| Crystal | Space group | Functional | Remark | ΔH_mix relative to AlN (P63mc) and AlSb (P63mc) [meV per atom] |
|---|---|---|---|---|
| monoclinic Al₄Sb₃N | Cm | r²SCAN+D3(BJ)+SOC | doubtful: it includes the strain energy of another functional's geometry | 422.9 |